Calculated properties

compound & space group & system & theory & remark & result & experiment \\
\hline
In$_{2}$GeSiO$_{6}$ & P312, trigonal & temperature: 300, carriers: holes, doping: 19 & r2SCAN & - & hole mobility μ$_{h}$ at 300 K along the second-highest-mobility axis (AMSET) 10 cm2/V·s; Fröhlich scattering fraction for holes in the impurity-free crystal at 300 K 95 %; polar optical phonon scattering rate of holes in the pure crystal at 300 K 55.8 per ps; hole drift mobility μ computed using AMSET at a carrier density of 10¹⁹ cm⁻³ and 300 K 32 cm2/V·s; AMSET-predicted p-type electrical conductivity at a carrier density of 10¹⁹ cm⁻³ and T = 300 K 51 S/cm; figure of merit zT at 300 K and optimal hole doping, using an assumed value of κ$_{l}$ 0.22 & - \\
4H-lead iodide & P6$_{3}$mc, hexagonal & - & rev-vdW-DF2 & - & theoretical density 6.00 g/cm^3; decomposition energy (negative if stable) -634 meV atom⁻¹ & PbI2 (hexagonal, layered, P-3m1): density = 6.2 g/cm³ \\
ZnTcMo & P4/mmm, tetragonal & ISPIN = 1 & r2SCAN & - & theoretical density 9.86 g/cm^3; cohesion energy 4.47 eV atom⁻¹; N(E$_{F}$) 0.748 per eV per atom & - \\
Hg8Sb3O4F15 & P1 & - & r2SCAN & - & theoretical density 6.39 g/cm^3; decomposition energy (negative if stable) 37 meV atom⁻¹; cohesion energy 2.90 eV atom⁻¹ & - \\
hexagonal niobium diboride & - & - & PBEsol, at 300 K with vibrations & - & V(300 K) from PBEsol including phonons 9.19 Å³/atom & - \\
cubic niobium carbide & - & - & r2SCAN & - & heat of formation -0.64 eV atom⁻¹ & formation enthalpy = -140.6 kJ/mol, or -0.7286 eV/atom (face-centred cubic) \\
Ta2BS2 & R-3m & - & r2SCAN+rVV10 & - & cell volume per atom 16.0 Å³/atom & - \\
BaH6Pt & R-3m, #166 & - & r2SCAN+rVV10 & - & cell volume per atom 11.8 Å³/atom & - \\
gallium(III) selenide & R3m, rhombohedral & - & r2SCAN+rVV10 & - & electron effective mass for density of states calculations 0.79 m0; electron effective mass in the lightest direction 0.31 m0; largest principal value of the conduction-band effective mass tensor 0.42 m0; splitting between the lowest and next conduction bands at the conduction band minimum 1.07 eV; hole density-of-states effective mass 4.01 m0; m$_{h}$* along the lightest direction 0.43 m0 & - \\
NiFeSb$_{4}$ & P2/m, monoclinic & - & r2SCAN, from the Fermi surface & - & average plasma frequency 3.22 eV & - \\
ThTe$_{2}$I$_{2}$ & C2/m, monoclinic & - & r2SCAN & - & electron effective mass m* 0.36 m0 & - \\
Pd$_{5}$ScCsTe$_{2}$ & P4/mmm, tetragonal & - & r2SCAN+rVV10 & - & heat of formation -0.78 eV atom⁻¹ & - \\
BaClNO2 & Pmmn, #59 & - & r2SCAN+rVV10 & - & cell volume per atom 18.6 Å³/atom & - \\
zircon-type terbium arsenate & - & - & r2SCAN & 4f levels left out & calculated direct gap E$_{g}$^dir 4.75 eV & - \\
defect chalcopyrite cadmium indium telluride & - & carriers: electrons & HSE06 with spin-orbit coupling where it matters & - & electron effective mass m* 0.14 m0 & electron mass = 0.15 m_e (approximate, thermoelectric power) \\
Na$_{5}$Sb$_{2}$ & R$\bar{3}$m, rhombohedral & - & r2SCAN & - & heat of formation -0.49 eV atom⁻¹ & - \\
ZrOF$_{2}$·6H$_{2}$O & P2/m, monoclinic & - & r2SCAN+rVV10 & - & decomposition energy (negative if stable) 34 meV atom⁻¹ & - \\
MgAlGe & P4/nmm & - & r2SCAN & - & fraction of incident solar radiation absorbed by a flat surface 33 %; LSPR quality factor −ε′/ε″ (λ = 800 nm) 0.64; reflectivity at 800 nm 74 %; visible light transmission (VLT) at 10 nm film thickness 29 %; reflectance difference between polarizations at 800 nm 8 points; second-highest principal plasma energy divided by the highest 1 & - \\
Tl$_{3}$Y$_{2}$O$_{2}$ & I4/mmm, tetragonal & - & r2SCAN+rVV10 & - & heat of formation -1.99 eV atom⁻¹ & - \\
calcium diazenide & C2/c, monoclinic & - & r2SCAN+rVV10, from the optical spectrum & - & intraband plasma frequency 5.16 eV & - \\
CaIrSi2 & Cmcm & - & PBEsol & - & ω$_{ln}$ 11.8 meV; London penetration depth λ$_{L}$ in the clean limit 49 nm; coherence length ξ of the defect-free superconductor 193 nm; superconducting gap anisotropy on the Fermi surface 63 %; electron–phonon coupling constant times mean square phonon energy 293 meV² & - \\
spinel cadmium indium sulfide & - & - & HSE06 & - & calculated direct gap E$_{g}$^dir 2.34 eV & smallest direct gap = 2.47 eV (300 K, photovoltaic effect) \\
GaIrGe & F$\bar{4}$3m, cubic & - & r2SCAN & - & energy width of the hyperbolic regime 0.00 eV; C* (CIE L*C*h) 10; CIELAB L* 74; red–green coordinate a* 7; CIE b* -7; plasma energy (minimum over polarisation directions) 7.18 eV & - \\
CuRbO$_{2}$ & Cmcm, orthorhombic & - & r2SCAN & - & heat of formation -1.14 eV atom⁻¹ & - \\